Formula & Symmetry & Case & Functional & Remark & Result \\
\hline
AlN (aluminum nitride) & - & complex of a substitutional S impurity at the N site and a substitutional Hf impurity at the Al site, in its lowest form at each charge & DD-r2SCAN & not checked against measurements & lowest principal value of the elastic dipole (positive if it expands the crystal) (charge +1, Fermi level at the valence band top) 26.1 eV; middle principal value of the elastic dipole (positive if it expands the crystal) (charge +1, Fermi level at the valence band top) 29.0 eV; highest principal value of the elastic dipole (positive if it expands the crystal) (charge +1, Fermi level at the valence band top) 29.8 eV \\
α-quartz SiO2 & P3221 & complex of a substitutional S impurity at the O site and a substitutional N impurity at the O site, in its lowest form at each charge & hybrid DFT (HSE06) & the supercell may bias an open shell's anisotropy; not checked against measurements & lowest principal value of the elastic dipole (positive if it expands the crystal) (charge 0) 0.7 eV; middle principal value of the elastic dipole (positive if it expands the crystal) (charge 0) 3.0 eV; highest principal value of the elastic dipole (positive if it expands the crystal) (charge 0) 8.0 eV \\
GaN (gallium nitride) & - & complex of a N self-interstitial and a substitutional Mn impurity at the Ga site, in its lowest form at each charge & hybrid DFT (HSE06) & not checked against measurements & lowest principal value of the elastic dipole (positive if it expands the crystal) (charge +1, Fermi level at the valence band top) 4.9 eV; middle principal value of the elastic dipole (positive if it expands the crystal) (charge +1, Fermi level at the valence band top) 14.0 eV; highest principal value of the elastic dipole (positive if it expands the crystal) (charge +1, Fermi level at the valence band top) 20.9 eV \\
beta-Ga2O3 & C2/m & Be on Ga's site next to Mg on Ga's site, in its lowest form at each charge & DD-r2SCAN & not checked against measurements & lowest principal value of the elastic dipole (positive if it expands the crystal) (charge 0) -1.9 eV; middle principal value of the elastic dipole (positive if it expands the crystal) (charge 0) 0.2 eV; highest principal value of the elastic dipole (positive if it expands the crystal) (charge 0) 2.7 eV \\
Si & - & complex of an interstitial Co atom and a Zn substitutional, in its lowest form at each charge & DD-r2SCAN & the spin is unsure & lowest principal value of the elastic dipole (positive if it expands the crystal) (charge 0) -2.8 eV; middle principal value of the elastic dipole (positive if it expands the crystal) (charge 0) 3.4 eV; highest principal value of the elastic dipole (positive if it expands the crystal) (charge 0) 6.6 eV \\
beta-Si3N4 & P63/m & Mg on Si's site next to P on Si's site, in its lowest form at each charge & DFT (r2SCAN) & the supercell may bias an open shell's anisotropy; not checked against measurements & lowest principal value of the elastic dipole (positive if it expands the crystal) (charge +1, Fermi level at the valence band top) 7.9 eV; middle principal value of the elastic dipole (positive if it expands the crystal) (charge +1, Fermi level at the valence band top) 10.1 eV; highest principal value of the elastic dipole (positive if it expands the crystal) (charge +1, Fermi level at the valence band top) 12.7 eV \\
diamond (C) & - & Pd substitutional, in its lowest form at each charge & hybrid DFT (HSE06) & - & lowest principal value of the elastic dipole (positive if it expands the crystal) (charge +1, Fermi level at the valence band top) 30.2 eV; middle principal value of the elastic dipole (positive if it expands the crystal) (charge +1, Fermi level at the valence band top) 30.2 eV; highest principal value of the elastic dipole (positive if it expands the crystal) (charge +1, Fermi level at the valence band top) 44.9 eV \\
4H-SiC & - & complex of a substitutional Be impurity at the Si site and a substitutional Al impurity at the Si site, in its lowest form at each charge & hybrid DFT (HSE06) & the spin is unsure; not checked against measurements & lowest principal value of the elastic dipole (positive if it expands the crystal) (charge -1, Fermi level at the valence band top) -2.0 eV; middle principal value of the elastic dipole (positive if it expands the crystal) (charge -1, Fermi level at the valence band top) 4.0 eV; highest principal value of the elastic dipole (positive if it expands the crystal) (charge -1, Fermi level at the valence band top) 12.0 eV \\
baddeleyite (ZrO2) & - & interstitial Fe atom, in the lowest form on its migration path & DFT (r2SCAN) & a rival form or path lies close; the supercell may bias an open shell's anisotropy; not checked against measurements & lowest principal value of the elastic dipole (positive if it expands the crystal) (charge +3, Fermi level at the valence band top) 2.3 eV; middle principal value of the elastic dipole (positive if it expands the crystal) (charge +3, Fermi level at the valence band top) 8.8 eV; highest principal value of the elastic dipole (positive if it expands the crystal) (charge +3, Fermi level at the valence band top) 16.3 eV \\
theta-Al2O3 & C2/m & complex of a substitutional Si impurity at the Al site and a substitutional Hf impurity at the Al site, in its lowest form at each charge & hybrid DFT (HSE06) & not checked against measurements & lowest principal value of the elastic dipole (positive if it expands the crystal) (charge -2, Fermi level at the valence band top) 13.9 eV; middle principal value of the elastic dipole (positive if it expands the crystal) (charge -2, Fermi level at the valence band top) 16.6 eV; highest principal value of the elastic dipole (positive if it expands the crystal) (charge -2, Fermi level at the valence band top) 32.8 eV \\
cubic CaF2 (calcium fluoride) & Fm-3m & complex of a substitutional Na impurity at the Ca site and a substitutional La impurity at the Ca site, in its lowest form at each charge & hybrid DFT (HSE06) & not checked against measurements & lowest principal value of the elastic dipole (positive if it expands the crystal) (charge 0) 5.5 eV; middle principal value of the elastic dipole (positive if it expands the crystal) (charge 0) 5.7 eV; highest principal value of the elastic dipole (positive if it expands the crystal) (charge 0) 6.1 eV \\
monoclinic HfO2 & P21/c & Ca on Hf's site next to N on O's site, in its lowest form at each charge & DD-r2SCAN & the supercell may bias an open shell's anisotropy; not checked against measurements & lowest principal value of the elastic dipole (positive if it expands the crystal) (charge +2, Fermi level at the valence band top) 7.8 eV; middle principal value of the elastic dipole (positive if it expands the crystal) (charge +2, Fermi level at the valence band top) 18.2 eV; highest principal value of the elastic dipole (positive if it expands the crystal) (charge +2, Fermi level at the valence band top) 18.3 eV \\
hexagonal La2O3 & P-3m1 & complex of a substitutional Zr impurity at the La site and a substitutional F impurity at the O site, in its lowest form at each charge & DD-r2SCAN & not checked against measurements & lowest principal value of the elastic dipole (positive if it expands the crystal) (charge 0) -3.7 eV; middle principal value of the elastic dipole (positive if it expands the crystal) (charge 0) 0.2 eV; highest principal value of the elastic dipole (positive if it expands the crystal) (charge 0) 2.6 eV \\
cubic Y2O3 & Ia-3 & F on O's site next to Hf on Y's site, in its lowest form at each charge & DFT (r2SCAN) & the supercell may bias an open shell's anisotropy; not checked against measurements & lowest principal value of the elastic dipole (positive if it expands the crystal) (charge -1, Fermi level at the valence band top) -0.8 eV; middle principal value of the elastic dipole (positive if it expands the crystal) (charge -1, Fermi level at the valence band top) 2.1 eV; highest principal value of the elastic dipole (positive if it expands the crystal) (charge -1, Fermi level at the valence band top) 6.5 eV \\
wurtzite ZnO & P63mc & Ag on Zn's site next to interstitial Li, in its lowest form at each charge & DFT (r2SCAN) & not checked against measurements & lowest principal value of the elastic dipole (positive if it expands the crystal) (charge +1, Fermi level at the valence band top) 9.1 eV; middle principal value of the elastic dipole (positive if it expands the crystal) (charge +1, Fermi level at the valence band top) 12.2 eV; highest principal value of the elastic dipole (positive if it expands the crystal) (charge +1, Fermi level at the valence band top) 13.4 eV \\
wurtzite BeO & P63mc & complex of the Be vacancy and a substitutional Li impurity at the Be site, in its lowest form at each charge & DD-r2SCAN & not checked against measurements & lowest principal value of the elastic dipole (positive if it expands the crystal) (charge -1, Fermi level at the valence band top) 4.6 eV; middle principal value of the elastic dipole (positive if it expands the crystal) (charge -1, Fermi level at the valence band top) 13.0 eV; highest principal value of the elastic dipole (positive if it expands the crystal) (charge -1, Fermi level at the valence band top) 17.7 eV \\